With HSE06, we obtain for TlMgCsF4 (space group No. 107) a calculated minimum direct band gap of 5.592 eV, a direction-averaged hole mass m_h (harmonic mean) of 1.240 mₑ, a Voigt–Reuss–Hill shear modulus of 12.55 GPa, a Young's modulus (Voigt–Reuss–Hill average) of 32.95 GPa, a C11 of 66.86 GPa and a C12 of 27.55 GPa.
With r2SCAN+D3(BJ), we obtain for TiSn2Se4Te2 (space group No. 12) (P = 4.5 GPa) a density of states N(E) averaged over approximately E_F ± 0.2 eV of 0.325 states/eV per atom.
With PBEsol, we obtain for HgN2 (space group No. 12) a ΔH_f of 0.10 eV atom⁻¹.
Calculations on AlBaSr2 (space group No. 99) with r2SCAN yield a volume per atom of 45.6 Å³/atom.
Calculations on TlMn2AgTe4 (space group No. 121) with PBEsol yield a direction-averaged hole mass m_h (harmonic mean) of 1.264 mₑ, a Voigt–Reuss–Hill shear modulus of 11.19 GPa, a Young's modulus (Voigt–Reuss–Hill average) of 30.77 GPa, a largest atomic spin magnetic moment of 4.040 μ_B and a VRH Poisson's ratio of 0.375.
With HSE06, we obtain for NbIrCo (space group P63/mmc) (at 8 GPa) (remark: without LO-TO splitting) a top zone-centre optical mode of 259 1/cm.
When SrMoO4 (scheelite, I41/a) is measured, the Debye temperature is 252 K (from elastic constants). Calculations on SrMoO4 (space group Cmcm) with r2SCAN yield an elastic Debye temperature θ_D of 286.1 K.
With HSE06, we obtain for IrNbTaTi (space group No. 216) a density of states N(E) averaged over approximately E_F ± 0.2 eV of 0.672 states/eV per atom and a Fermi-surface average of v_F of 4.180 10⁵ m/s.
Calculations on Sn4Mg2S5Se (space group No. 25) with PBEsol (remark: without LO-TO splitting) yield a top zone-centre optical mode of 284 1/cm.
With MACE-MPA-0 (machine-learned potential), we obtain for SrLaCu (space group Cmcm) (remark: doubtful: it relaxed to a cell whose proportions differ from the given one's by over 8%; without LO-TO splitting) a top zone-centre optical mode of 144 1/cm.
Calculations on CaRbCsCl4 (space group No. 107) (biaxial ε_∥ = -1.2%, (001) plane) with r2SCAN yield a strain-induced change in total energy of 1.535 meV atom⁻¹ and an average of the two in-plane principal stresses (tension taken as positive) of -0.609 GPa.
Calculations on HfLaGe (space group No. 129) with HSE06 (remark: without LO-TO splitting) yield a top zone-centre optical mode of 171 1/cm.
Calculations on InLaAlSr (space group No. 99) with PBEsol yield a minimum optical phonon frequency ω_min at the Γ point (imaginary modes negative) of 84.07 1/cm.
Calculations on SnInAg2Sb2 (space group No. 8) with r2SCAN (remark: doubtful: the k-mesh, or the interpolation on it, may be too coarse) yield a density of states N(E) averaged over approximately E_F ± 0.4 eV of 0.396 states/eV per atom and a highest zone-center phonon frequency of the computed cell of 144.3 1/cm.
With LDA, we obtain for GaSr2Ba (space group No. 123) a density of states N(E) averaged over approximately E_F ± 0.2 eV of 1.215 states/eV per atom and a Fermi-surface average of v_F of 2.586 10⁵ m/s.
Calculations on AlNi4PdP (space group No. 123) with HISS yield a calculated bandgap energy of 0.00 eV.
With HSE06+D3, we obtain for Hg2Br3I (space group No. 8) (P = 1 GPa) (remark: without LO-TO splitting) a top zone-centre optical mode of 243 1/cm.
Calculations on PdMoTa2 (space group No. 123) with HSE06 yield a bulk modulus K of 227 GPa.
Calculations on ZnPdLu2O6 (space group No. 148) with r2SCAN+rVV10 yield a m_e* of 2.33 mₑ.
Calculations on Hg2Mg2Ca (space group No. 139) with AM05 yield a density of states N(E) averaged over approximately E_F ± 0.2 eV of 0.512 states/eV per atom.
Calculations on MgCdSi2P4 (space group I-4) with PBEsol yield a ΔH_f of -0.32 eV atom⁻¹.
Calculations on Mg2CdZnO4 (space group Pmmm) with r2SCAN+rVV10 (remark: without LO-TO splitting) yield a top zone-centre optical mode of 576 1/cm.
Calculations on SnCuAs (space group No. 186) with r2SCAN yield a density of states N(E) averaged over approximately E_F ± 0.2 eV of 0.340 states/eV per atom.
With HSE06, we obtain for Al2ZnTi3 (space group No. 65) a bulk modulus K of 118 GPa.